## Ti3SiC2 (space group #194), interstitial silver diffusion
DFT (r2SCAN) results
QB(Ag, TS) from Bader charge analysis: -1.05 e
μ(Ag) at the transition state: 0 μB
V_rel (saddle point): 16.2 Å³
nearest silver-silicon distance at the transition state: 2.35 angstrom
nearest silver-titanium distance at the transition state: 2.65 angstrom

## 4H-SiC, Ag_Si defect, 4H polytype, charge -2, spin 1/2, on the hexagonal site of Si, about C1 symmetry, nucleus: Si with 4 C at 1.83 to 1.90 Å, 4.94 Å from the atom with the most spin
DD-PBE0 on HSE06 geometries results
remark: rough, as it's sensitive to the k-mesh; the isotropic part lacks core polarization
isotropic HFCC of ²⁹Si: 15.6 MHz
anisotropic ²⁹Si hyperfine constant b (A∥ = a + 2b): -0.83 MHz

## dissociation of adsorbed SiH3CH3 into adsorbed CH3 and SiH3 on the Si-terminated (112) surface of tetragonal MoSi2 carrying 6.5 Br atoms per nm², in-plane cell area 1.24 nm²
harmonic transition-state theory on rev-vdW-DF2 results
remark: this method missed its lab check on clean surfaces' barriers; the layer has a lower arrangement that the search missed; the surface itself rearranges; the layer rearranges into a higher form than its reference, and a lower one may exist
log₁₀ of the reaction probability per gas-surface collision at 300 °C, without blocking by the layer: -23.1

## TaN (space group #187), Ga_Ta defect
RPBE on r2SCAN geometries results
remark: not checked against measurements
solution energy of Ga relative to bulk Ga and bulk Ta: 3.79 eV

## α-cristobalite SiO2(101) with 4.9 single silanols per nm², Sc atom (bonded to 11 C, and to O of the surface) of intact adsorbed Sc(MeCp)3, coverage 0.61 per nm²
r2SCAN on r2SCAN+rVV10 geometries results
remark: partly dissociated, with a bond stretched by over 18%
net Bader charge of the scandium atom in the ground state: 1.80 e
Q_Bader of Sc (final state, incl. core-hole charge): 1.63 e
gain in QTAIM electron population of the adsorbate due to the core hole (exaggerates the charge transfer): 0.08

## polar o-phase HfO2 (Pca2_1) doped with Ca on 3.12% of cation sites, with 1.56% of the O sites vacant for charge compensation and a further 1.56% vacant uncompensated, unstressed, one Hf31CaO62 special quasi-random structure, single-domain, long axis labelled 1, positive 3 along the polarization relative to the fluorite parent phase
DFT-PBEsol results
remark: not checked against measurements
stiffness tensor element c44: 85 GPa
stiffness tensor element c55: 83 GPa
stiffness tensor element c66: 118 GPa

## NbAl3 (space group #139), N trapped at a vacancy of Al, energetically preferred Al site, 3 Al and 2 Nb around N, vacancy creation energy counted, N supplied by NH3 giving off H2, removed Al transferred to its elemental reservoir
DFT (r2SCAN) results
remark: not checked against measurements
energy of solution ΔE_sol (ZPE not included): 2.77 eV
E_sol (with ZPE): 2.35 eV

## non-crystalline In-Zn oxide of metal composition In:Zn = 1:5, O atom (of a hydroxyl; neighbours Zn at 1.98 Å (which has 4 O), Zn at 2.00 Å (4 O), Zn at 2.13 Å (4 O); H at 0.968 Å; 0.97 Å from the defect) at interstitial H (charge +1; as a hydroxyl; nearest metals Zn at 2.5 Å, Zn at 2.5 Å, Zn at 2.6 Å, Zn at 2.7 Å and Zn at 2.8 Å), broadened by 1 eV, energy scale aligned to the experimental peak of ZnO
r2SCAN with half a core hole results
remark: such values missed their lab check; a learned potential made the glass; includes a lasting rearrangement of the glass
oxygen K-edge XAS onset (0.25 Mb cross-section threshold): 533.82 eV
normalized first moment of the O K-edge XAS spectrum over 528–548 eV: 540.19 eV
O K-edge XANES peak energy (peak 1 of 3): 536.7 eV
O K-edge absorption peak energy (2nd of 3 peaks): 538.9 eV
O K-edge absorption peak energy (3rd of 3 peaks): 543.5 eV